crystal	symmetry	case	method	remark	result
adsorbate-free Al(111)	-	surface Al atom (bonded to 8 Al, and to Co of the adsorbate; 0.2 Å above the adsorbate-free surface's top heavy atom; one of 2 alike) beside the adsorbed product of the step CCTBA → CO* + C11H10Co2O5* (CCTBA dissociates at its Co-C bond), at a coverage of 0.91/nm²	r²SCAN on r²SCAN+rVV10 geometries	the product may have lower forms	Bader charge of Al (ground state) 0.41 e; Bader charge of Al (with the core hole, counting its charge) -0.98 e
reaction Hf(CH3OH)(MeCp)2(NH2)* → Hf(MeCp)2(NH2)* + CH3OH* on Hf/N-terminated HfN(100)	-	-	optB88-vdW//rev-vdW-DF2	this method puts whole depositions too far uphill	reaction energy (each species adsorbed separately) -0.32 eV
hexagonal MoC	P-6m2, hexagonal	dissolved Ni, element-rich limits at μi = μi(pure element) or where a vacancy formation energy reaches zero, other compounds neglected	r2SCAN meta-GGA	not checked against measurements	equilibrium activation energy of diffusion as an interstitial, from its most stable site (Mo-rich) 4.57 eV; equilibrium activation energy of diffusion as an interstitial, from its most stable site (C-rich) 5.00 eV
the aqueous cleavage of the Si-Ge bond of SiH(GeH3)(OH)-GeH3 (a cluster model of SiGe) by F⁻ with NH4⁺	-	3 further explicit waters, etchant at 1 mol/L, its parts already together, associative path	B3LYP-D4/C-PCM	this method missed its lab check; ωB97M-V's barriers for Ge and SiGe are far above those from measured etch rates	Gibbs energy rise at 25 °C (between the two points that set ωB97M-V's barrier) 66.9 kJ/mol
amorphous indium-gallium oxide (1:5 In:Ga)	-	O atom (bonded to 1 In and 2 Ga at 1.86 to 2.12 Å), no defects, quench #7	LAK on r²SCAN geometries	such values missed their lab check; a learned potential made the glass	quadrupole coupling C_Q of ¹⁷O 4.30 MHz
clean α-Al2O3(0001)	-	N atom (bonded to 2 C and Ta, and to Al of the surface; N-C 1.49 Å, N-Ta 2.22 Å, N-surface Al 1.99 Å) of intact adsorbed Ta(NMe2)5, at a coverage of 0.73/nm²	r²SCAN on r²SCAN+rVV10 geometries	partly dissociated, with a bond stretched by over 18%; at best metastable, as a reacted form is lower	Bader charge of N (ground state) -1.38 e; Bader charge of N (with the core hole, counting its charge) -1.27 e; adsorbate's gain of Bader electrons with the core hole (which overstates the charge transfer) 0.12
antiparallel bilayer of Sb2Te3 in AbCaB CbAcB stacking	-	site order: bottom to top, uppercase = anion	DFT-LDA	not checked against measurements	valence band maximum relative to the vacuum above -4.806 eV; conduction band minimum relative to the vacuum above -4.430 eV
Si2H6 adsorbed on Si-terminated NbSi2(10-12) precovered with 6.5 Br per nm²	-	1.53 nm² cell	RPBE//rev-vdW-DF2	the same calculation in rev-vdW-DF2 missed its lab check on clean surfaces; the surface itself rearranges; an adsorbed state may be short-lived; it may split as it lands; it binds differently on the clean surface	change in adsorption energy from the clean surface (positive if weaker) 0.37 eV
Ge-substituted Al dangling bond (three N back-bonds) near the Si3N4/polar Al0.25Ga0.75N interface	-	within Al0.25Ga0.75N at 0.7 Å from interface 1, formed by Si3N4 and the metal-polar (0001) surface of Al0.25Ga0.75N	HSE06 hybrid DFT	one site in one model; the defect moves or rebonds away from this site	net spin moment (charge state +2) 0.00 μB; length of the Ge atom's shortest bond, to N (charge state +2) 1.854 Å; intrinsic atomic orbital (IAO) charge of the Ge atom (charge state +2) 1.29 e
Ga dangling bond back-bonded to three N atoms near the interface of SiO2 on the polar faces of Al0.25Ga0.75N	-	0.6 Å into the Al0.25Ga0.75N from interface 1, the metal face, (0001), of Al0.25Ga0.75N against SiO2, total charge 0, reaction: among the atoms of Ga• + H2O, a step that breaks Ga-O and O-H and forms Al-O, Ga-H, Ga-O and Ga-O	r2SCAN meta-GGA	one path at one site in one model; may include a change elsewhere in the stack; the products have a lower arrangement; not checked against measurements	energy of the final state relative to the neutral dangling bond alone and H2O in the gas 0.04 eV
amorphous indium-zinc oxide (1:5 In:Zn)	-	In atom (with a share of the trapped electrons; neighbours O at 2.13, 2.29 and 2.35 Å; nearest metal Zn at 2.95 Å; 1.5 Å from the defect) at an O vacancy (charge 0; the missing O was bonded to 2 In and 2 Zn; nearest metals In at 1.5 Å, Zn at 2.0 Å, In at 2.5 Å, Zn at 2.5 Å and Zn at 3.3 Å)	HSE06 ΔSCF on r²SCAN geometries	not checked against measurements; a learned potential made the glass; includes a lasting rearrangement of the glass	core-level In 3d binding-energy shift (relative to its element's mean in the defect-free film) -0.12 eV
amorphous In-Ga oxide (In:Ga = 2:1)	-	O atom (bonded to 2 In and 1 Ga at 1.82 to 2.12 Å), defect-free, quenched sample 3	LAK on r²SCAN geometries	such values missed their lab check; a learned potential made the glass	quadrupole coupling C_Q of ¹⁷O 5.35 MHz
orthorhombic IrSi	Pnma, orthorhombic	niobium diffusion by exchange with a vacancy, Ir sublattice, paired with V_Ir, lattice parameters b < a < c	RPBE on r²SCAN geometries	not checked against measurements; an upper bound; activation energies built on it missed their lab check	migration barrier (along [010]) 2.81 eV; upper bound on the migration barrier (within the (001) plane) 3.20 eV; upper bound on the migration barrier (in all three dimensions) 3.20 eV; top of the highest hop in which the guest moves (above the lowest guest-vacancy pair) 2.64 eV
C_O with added H near the a-Al2O3/a-InGa3Zn2O8 interface	-	1.8 Å deep in a-InGa3Zn2O8, measured from interface 1	TASK	one site in one model; a metastable level in HSE06; includes a wider rearrangement of the stack; its depth differs with its charge; the same calculation in HSE06 missed its lab check	transition level above valence band of amorphous InGa3Zn2O8 (+2/+1) 1.14 eV
amorphous phase of In-Ga-Zn-O with 3:1:1 cation stoichiometry	-	O atom (bonded to 3 In; 3.37 Å from the defect) at interstitial H (charge -1; as H on metal; nearest metals Zn at 1.6 Å, In at 1.9 Å, In at 2.3 Å, Zn at 3.0 Å and Zn at 3.5 Å)	r2SCAN meta-GGA	such values missed their lab check; a learned potential made the glass; usually not the lowest form at this charge	quadrupole coupling C_Q of ¹⁷O 5.93 MHz; field-gradient asymmetry η 0.35
reaction SiH3CH3* → CH3* + SiH3* on Ru/Si-terminated CsCl-type RuSi(110) precovered with 6.2 CO per nm²	-	0.97 nm² of surface per periodic cell	r²SCAN+rVV10//rev-vdW-DF2	the same calculation in rev-vdW-DF2 missed its lab check on clean surfaces' barriers; it may split as it lands; the surface itself rearranges	activation barrier from the adsorbed reactant 1.55 eV
monolayer AlGaSeTe2 in the α-In2Se3 structure (bottom to top: Te-Al-Se-Ga-Te)	-	relaxed from a polar start, tetrahedral metal below and octahedral metal above	r²SCAN+rVV10	not checked against measurements; the polar form is unstable; another form is lower than the polar one	valence band maximum relative to the vacuum above (at Γ) -5.698 eV; conduction band minimum relative to the vacuum above (at M) -4.861 eV
wurtzite-phase Al0.86B0.14N (0001) layer between two grounded N-terminated WN (0001) contacts	-	8 cation planes, zigzag-chain ordered alloy of the minority cation, NiAs-type WN clamped to the film's in-plane lattice parameter, abrupt single-domain supercell, planes numbered from the interface facing the tail of P	r²SCAN+rVV10	not checked against measurements; the electrode is strained by up to 5.5%; an electrode reconstructed	density of states at the Fermi level in cation plane 1 0.0050 per eV per cation; density of states at the Fermi level in cation plane 2 0.012 per eV per cation; density of states at the Fermi level in cation plane 3 0.0011 per eV per cation; density of states at the Fermi level in cation plane 4 0.00034 per eV per cation; density of states at the Fermi level in cation plane 5 0.00056 per eV per cation; density of states at the Fermi level in cation plane 6 0.0014 per eV per cation
cubic Si	Fd-3m, cubic	Mn on Si's site at the perfect screw dislocation, Burgers vector 1/2⟨110⟩, line along ⟨110⟩, core structure: glide set, reconstructed with a double period, one defect per 15.4 Å of line	dielectric-dependent r²SCAN hybrid on r²SCAN geometries	the same calculation in r2SCAN missed its lab check	binding energy to the dislocation (positive if they attract, charge 0) 1.46 eV
hexagonal Co	P63/mmc, hexagonal	free-standing 1.19 nm thick (0001) film, thickness: 6 atomic layers, top-side adsorbate: ordered Cl at 9.6 atoms/nm², temperature: 300 K, transport direction: [11-20], partitioning: atomic-sphere projection	DFT (PBEsol)	the adsorbed atoms are so close that they probably repel and overlap	share of the ballistic conductance (layer 6 from the top) 18.7 %
reaction MoCp(CO)2(NO)* → Mo(cyclo[CCHCHCHCH])(CO)2(NO)* + H* on Mo(321) precovered with 10.8 H per nm²	-	1.67 nm² of surface per periodic cell	optB88-vdW//rev-vdW-DF2	the same calculation in rev-vdW-DF2 missed its lab check on clean surfaces' barriers; an adsorbed state may be short-lived	activation barrier from the adsorbed reactant 1.74 eV
interstitial F in the subsurface of Al-terminated θ-CuAl2(001)	-	F coverage of 1.4 atoms/nm², most favorable site at most 2.15 Å beneath the surface	BEEF-vdW on rescaled rev-vdW-DF2 geometries	the same calculation in rev-vdW-DF2 missed its lab check on pure metals	absorption energy (F taken from gaseous HF minus ½ H2, negative if exothermic) -0.18 eV
bare Cu(110)	-	ordered monolayer of the carboxylic acid C9H18O2 (R-COOH → RCOO* + ½ H2, R = octyl), 5.58 molecules per nm², 1 per cell	optB88-vdW on rev-vdW-DF2 geometries	this kind of calculation missed its lab check; such changes were mostly too negative; noisy by about 0.05 eV; a thicker slab binds a little more weakly	change in work function on coating -0.08 eV
cubic Y2O3	-	pair made of an oxygen vacancy defect and a fluorine-for-oxygen substitution (Vac_O–F_O), charge 0, spin 1/2, about C1 symmetry, nucleus: Y with 6 O at 2.26 to 2.34 Å, 3.75 Å from the atom with the most spin	HSE06 hybrid DFT	hardly checked against measurements for such a metal; the orbital term is left out, and may be large; the isotropic part lacks core polarization	principal ⁸⁹Y hyperfine value (smallest in size) -11.4 MHz; principal ⁸⁹Y hyperfine value (middle in size) -11.8 MHz; principal ⁸⁹Y hyperfine value (largest in size) -14.4 MHz
Si2N2O	Cmc21	C on N's site next to N on O's site, charge +2	r2SCAN meta-GGA	-	Bader charge of N (one atom 0.7 Å from the defect's centre) -1.66 e; Bader charge of Si (one atom 1.7 Å from the defect's centre) 2.95 e; Bader charge of Si (mean over 2 atoms 2.4 Å from the defect's centre) 3.06 e; Bader charge of N (one atom 2.7 Å from the defect's centre) -2.31 e; Bader charge of N (one atom 2.8 Å from the defect's centre) -2.30 e; Bader charge of O (one atom 2.8 Å from the defect's centre) -1.62 e
anatase-type TiO2 with Ti-site co-doping by 1 Y and 1 P per 16 formula units	-	lowest-energy ordering among those searched, stress-free, space group Pm, ideal anatase axes with a ≤ b, single domain at 0 K, strain fixed	DFT-LDA	the same calculation in r2SCAN+rVV10 missed its lab check; the cell is polar, so this may be a frozen ferroelectric's response	mean static permittivity 43.6; static permittivity along a 59.1; static permittivity along b 48.8; static permittivity along c 23.0
monoclinic Ga2O3	-	pair made of a zinc-for-gallium substitution and a beryllium-for-gallium substitution (Zn_Ga–Be_Ga), ground-state configuration in each charge state	HSE06 hybrid DFT	the pair may not be bound; the supercell may bias an open shell's anisotropy; its two charges lie on unlike sites or axes; not checked against measurements	transition level above the valence band top at a hydrostatic volume change of -1.5% (-1/-2) 1.836 eV; transition level above the valence band top at a hydrostatic volume change of +1.5% (-1/-2) 1.804 eV; transition level above the valence band top at -2% biaxial strain in the (001) plane (-1/-2) 1.879 eV; transition level above the valence band top at +2% biaxial strain in the (001) plane (-1/-2) 1.652 eV; transition level above the valence band top at -1% strain under uniaxial stress along [100] (-1/-2) 1.831 eV; transition level above the valence band top at +1% strain under uniaxial stress along [100] (-1/-2) 1.810 eV
amorphous phase of In-Ga-Zn-O with 2:1:1 cation stoichiometry	-	O atom (bonded to 2 In and 1 Ga at 1.88 to 2.25 Å), no defects, quench #8	r²SCAN with semicore states	such values missed their lab check; a learned potential made the glass	quadrupole coupling C_Q of ¹⁷O 3.34 MHz
SiO2 on Si0.75Ge0.25(110) pseudomorphic to Si	-	Si dangling bond (backed by three Si, a centre of the Pb family) near the interface, 0.9 Å into the Si0.75Ge0.25 from interface 1, total charge 0, reaction: Si-H + H2O → Si-OH + H2	r2SCAN meta-GGA	one path at one site in one model; not checked against measurements	forward barrier 1.52 eV; reverse barrier 1.89 eV; reaction energy (final less initial state) -0.37 eV
reaction SiCl* + H* → HCl* + Si* on Ni-terminated δ-Ni2Si(100) (axes b < a < c) precovered with 15.3 Si per nm²	-	1.05 nm² of surface per periodic cell	optB88-vdW//rev-vdW-DF2	not checked against measurements; the surface itself rearranges	reaction energy (each species adsorbed separately) 1.36 eV
amorphous In-Ga-Zn oxide (In:Ga:Zn = 1:2:1)	-	O atom (bonded to 2 Ga and 1 Zn; to 2 Ga and 2 Zn without the defect; 3.15 Å from the defect) at an O vacancy (charge +2; the missing O was bonded to 2 Ga and 1 Zn; nearest metals Ga at 2.5 Å, Zn at 2.7 Å, Ga at 2.7 Å, Ga at 2.9 Å and Ga at 3.1 Å)	HSE06 on r²SCAN geometries	such values missed their lab check; a learned potential made the glass	quadrupole coupling C_Q of ¹⁷O 4.79 MHz
h-BN	P63/mmc	N on B's site next to interstitial H, at the measured lattice, charge -2, spin 1/2, about C1 symmetry, nucleus: N with 1 N at 1.35 Å and 2 B at 1.50 to 1.56 Å, part of the defect and with the most spin	HSE06 hybrid DFT	-	isotropic ¹⁴N hyperfine coupling a 25.6 MHz; axial ¹⁴N hyperfine coupling b (A∥ = a + 2b) 28.8 MHz; quadrupole coupling eQVzz/h of ¹⁴N 3.70 MHz; field-gradient asymmetry η 0.73; net spin on the atom (in its Voronoi cell) 0.516 electrons; net s spin on the atom (in its PAW sphere) 0.015 electrons